| Crystal | Symmetry | Case | Method | Remark | Result |
|---|---|---|---|---|---|
| Co3NiSi8 | C2/m | biaxially strained by +1% in the (001) plane | GFN1-xTB (tight binding) | - | ΔE vs. the undeformed cell 1.375 meV per atom; average of the two in-plane principal stresses (tension taken as positive) 1.528 GPa |
| Hg5Se4Te | I-4m2 | +1.5% [100] uniaxial strain | Stillinger-Weber (force field) | - | ΔE vs. the undeformed cell 0.953 meV per atom; uniaxial stress (tension positive) 0.705 GPa |
| Pt3PdSi4 | Pm | -1.5% uniaxial strain along [100] | PET-OMAD-S (machine-learned potential) | - | ΔE vs. the undeformed cell 1.159 meV per atom; uniaxial stress (tension positive) -1.580 GPa |
| MoO3 (molybdenum trioxide) | - | nanosheet, +0.8% in-plane biaxial strain | PET-OMAD-S (machine-learned potential) | - | ΔE vs. the undeformed cell 1.093 meV per atom; mean in-plane stress (σxx + σyy)/2 (negative in compression) 1.202 N/m |
| Rh3AgB4 | Pmm2 | +1.5% uniaxial strain along [001] | PET-OMAD-S (machine-learned potential) | doubtful: it relaxed to a cell whose proportions differ from the given one's by over 8% | ΔE vs. the undeformed cell 1.539 meV per atom; uniaxial stress (tension positive) 3.018 GPa |
| TiMo3C4 | C2/m | +0.5% biaxial strain in the (001) plane | PET-OMAD-S (machine-learned potential) | - | ΔE vs. the undeformed cell 0.906 meV per atom; average of the two in-plane principal stresses (tension taken as positive) 2.877 GPa |
| NaCl-type sodium bromide | - | biaxially strained by +1.5% in the (001) plane | PET-OMat-S (machine-learned potential) | - | ΔE vs. the undeformed cell 1.564 meV per atom; average of the two in-plane principal stresses (tension taken as positive) 0.574 GPa |
| Pt4SSe4Te3 | P3m1 | biaxially strained by -0.75% in the (0001) plane | PBE+D3(BJ) | - | ΔE vs. the undeformed cell 1.322 meV per atom; average of the two in-plane principal stresses (tension taken as positive) -1.388 GPa |
| MgGeN2 (magnesium germanium nitride) | P21/c | (010) biaxial strain, ε∥ = +2%, ε⊥ = 0 | PBEsol | - | ΔE vs. the undeformed cell 8.499 meV per atom; average of the two in-plane principal stresses (tension taken as positive) 5.803 GPa |
| MoSSe | P-6m2 | -2.4% [1-100] uniaxial strain, lateral dimensions fixed | PBE+D3(BJ) | - | ΔE vs. the undeformed cell 7.611 meV per atom; uniaxial stress (tension positive) -5.433 GPa |
| SnGe2Si | Cm | +1.5% uniaxial strain along [100] | PBE | - | ΔE vs. the undeformed cell 1.890 meV per atom; uniaxial stress (tension positive) 1.591 GPa |
| B1 aluminum nitride | - | (001) biaxial strain, ε∥ = -3%, ε⊥ = 0 | PET-MAD-S 1.6+D3(BJ) (machine-learned potential) | - | ΔE vs. the undeformed cell 29.70 meV per atom; average of the two in-plane principal stresses (tension taken as positive) -21.44 GPa |